Calculated properties

With PET-OMAD-S (machine-learned potential), we obtain for platinum monogermanide (F-43m) a shear modulus (Hill average) of 1.50 GPa, a Young's modulus (Hill average) of 4.49 GPa, an elastic constant C11 of 119.4 GPa, an elastic constant C12 of 109.8 GPa, an elastic constant C44 of 0.50 GPa and a Poisson's ratio (Hill average) of 0.493. With DFT (PBEsol), we obtain for TaV3O8 (Cmmm) ((100) biaxial strain, ε = -0.8%) a volume of 10.1 Å³ per atom. Calculations on ordered ReS1.25Se0.25Te0.5 (P3m1) (at a pressure of 2 GPa) with rev-vdW-DF2 yield a volume of 19.0 Å³ per atom. Calculations on an isolated sheet of Cu2WS2Se2 with DFT-LDA yield an electron effective mass of 1.10 electron masses. With revPBE, we obtain for Zn2CdPb (F-43m) a volume of 22.9 Å³ per atom. With DFT (PBEsol), we obtain for IrMnO4 (Cmmm) (remark: not the ground state) a density of states within about 0.2 eV of the Fermi level of 0.534 states/eV per atom, a spin polarisation near the Fermi level of 20.59 % and a largest spin moment on one atom of 2.417 μB. Calculations on Ti3WGe8 (Amm2) with SevenNet-0 (machine-learned potential) (remark: doubtful: it relaxed to a cell whose proportions differ from the given one's by over 8%) yield a shear modulus (Hill average) of 22.35 GPa, a Young's modulus (Hill average) of 63.17 GPa, a Poisson's ratio (Hill average) of 0.413, a longitudinal speed of sound in a polycrystal of 4.425 km/s, a transverse speed of sound in a polycrystal of 1.702 km/s and an elastic Debye temperature of 226.7 K. With DFT (PBEsol), we obtain for Ga5AlN6 (Cm) ((001) biaxial strain, ε = -3.6%) an energy relative to the unstrained cell of 34.98 meV/atom and a mean in-plane stress, positive in tension of -14.34 GPa. With DFT-LDA, we obtain for double perovskite Rb2AgSbCl6 a volume of 27.6 Å³ per atom. With DFT (PBE), we obtain for Sb2FeGaO6 (R3) (-3% biaxial strain in the (0001) plane, other dimensions held) (remark: doubtful) an electron effective mass of 9.13 electron masses. With r2SCAN meta-GGA, we obtain for Al2NP (P3m1) a volume of 14.9 Å³ per atom. Calculations on ordered Ba0.5Ca0.5TiO3 (P4/mmm) with DFT (PBE) yield a formation energy of -3.08 eV per atom. Calculations on LaBiFe2O6 (R3) (spin-restricted) with r2SCAN meta-GGA yield a lattice constant a of 5.420 Å, a lattice constant c of 13.03 Å, a density of 8.352 g/cm³ and a mean distance to the nearest neighbour of 2.019 Å. Calculations on AlBP2 (Pmma) with revTPSS (remark: doubtful: it includes the strain energy of another functional's geometry) yield a formation energy of 0.17 eV per atom. Calculations on MgPdO2 (R-3m) (on the lattice of MgNiO2) with DFT (PBEsol) (remark: without LO-TO splitting) yield a highest zone-center phonon of 573 cm⁻¹. Calculations on InScO3 (R3c) (at a pressure of 5 GPa) with CHGNet 0.3.0 (machine-learned potential) yield a volume of 12.2 Å³ per atom.